DFT results

Task: estimate the RPBE on rescaled r2SCAN geometries result for an excess hydrogen atom in a-W2N (averaged over supercells, no ZPE correction) (remark: not checked against measurements; for H in metallic glasses such barriers are mostly above the measured ones; a learned potential made the glass).
Answer: activation energy of permeation (per atom, from H2 gas) 0.90 eV

Q: What does RPBE on rescaled r2SCAN geometries give for an excess oxygen atom in a-Ta50Si20N30 (in one cell, at the highest saddle of the easiest endless path, with nearby atoms Si 1.75, Ta 2.05, Ta 2.19, Ta 2.21 Å away, without zero-point energy) (remark: not checked against measurements; for H in metallic glasses such barriers are mostly above the measured ones; a learned potential made the glass)?
A: The activation energy of permeation (per atom, from triplet O2 gas) is -0.63 eV and the activation energy of diffusion is 2.26 eV.

Q: What does RPBE on rescaled r2SCAN geometries give for an excess fluorine atom in a-Ti35Si22N43 (in one cell, at the highest saddle of the easiest endless path, with nearby atoms Ti 1.99, Ti 2.00, Si 2.40 Å away, without zero-point energy) (remark: not checked against measurements; for H in metallic glasses such barriers are mostly above the measured ones; a learned potential made the glass)?
A: The activation energy of permeation (per atom, from F2 gas) is -1.43 eV and the activation energy of diffusion is 2.65 eV.

Q: What does PBEsol on rescaled r2SCAN geometries give for an excess hydrogen atom in a-Cu50Zr50 (without zero-point correction, top of the lowest-barrier long-range migration path in one cell, zirconium neighbors at 1.91, 1.92 and 1.92 Å) (remark: the same calculation in r2SCAN missed its lab check on diffusion barriers; for H in metallic glasses such barriers are mostly above the measured ones; a learned potential made the glass)?
A: The activation energy of permeation (per atom, from H2 gas) is -0.42 eV and the activation energy of diffusion is 0.64 eV.

Q: What does RPBE on rescaled r2SCAN geometries give for an excess fluorine atom in a-Ti35Al15N50 (averaged over supercells, no ZPE correction) (remark: not checked against measurements; the glass itself settled at a saddle, which makes this unsure; for H in metallic glasses such barriers are mostly above the measured ones; a learned potential made the glass)?
A: The activation energy of permeation (per atom, from F2 gas) is -1.70 eV.

Q: What does RPBE on rescaled r2SCAN geometries give for an excess chlorine atom in a-Ti37Al27C36 (averaged over supercells, no ZPE correction) (remark: not checked against measurements; for H in metallic glasses such barriers are mostly above the measured ones; a learned potential made the glass)?
A: The activation energy of permeation (per atom, from Cl2 gas) is 2.05 eV.

Task: estimate the PBEsol on rescaled r2SCAN geometries result for an excess carbon atom in a-TaN (averaged over supercells, no ZPE correction) (remark: not checked against measurements; leaves out a cell with no converged saddle; for H in metallic glasses such barriers are mostly above the measured ones; a learned potential made the glass).
Answer: activation energy of permeation (per atom, from diamond) 3.32 eV

Q: What does r²SCAN give for an excess oxygen atom in a-Ta2N (without zero-point correction, top of the lowest-barrier long-range migration path in one cell, tantalum neighbors at 1.98, 1.99 and 2.20 Å) (remark: not checked against measurements; for H in metallic glasses such barriers are mostly above the measured ones; a learned potential made the glass)?
A: The activation energy of permeation (per atom, from triplet O2 gas) is -2.29 eV.

Task: estimate the PBEsol on rescaled r2SCAN geometries result for an extra F atom in amorphous TiSi (mean over cells, without zero-point energy) (remark: not checked against measurements; a saddle's energy may be too low, if the glass itself settled; for H in metallic glasses such barriers are mostly above the measured ones; a learned potential made the glass).
Answer: activation energy of permeation (per atom, from F2 gas) -1.14 eV

Task: estimate the RPBE on rescaled r2SCAN geometries result for an excess oxygen atom in a-Ta50C25N25 (without zero-point correction, top of the lowest-barrier long-range migration path in one cell, tantalum neighbors at 1.92, 2.01 and 2.09 Å) (remark: not checked against measurements; a saddle's energy may be too low, if the glass itself settled; for H in metallic glasses such barriers are mostly above the measured ones; a learned potential made the glass).
Answer: activation energy of permeation (per atom, from triplet O2 gas) -0.79 eV and activation energy of diffusion 2.38 eV

Q: What does r²SCAN give for an excess fluorine atom in a-Mo2C (averaged over supercells, no ZPE correction) (remark: not checked against measurements; an unconverged hop may be higher; for H in metallic glasses such barriers are mostly above the measured ones; a learned potential made the glass)?
A: The activation energy of permeation (per atom, from F2 gas) is 0.18 eV.

Q: What does r²SCAN give for an excess chlorine atom in a-Ta36Si14N50 (in one cell, at the highest saddle of the easiest endless path, with nearby atoms Si 2.12, N 2.29, Ta 2.45, Ta 2.85, Ta 3.09 Å away, without zero-point energy) (remark: not checked against measurements; for H in metallic glasses such barriers are mostly above the measured ones; a learned potential made the glass)?
A: The activation energy of permeation (per atom, from Cl2 gas) is 3.94 eV.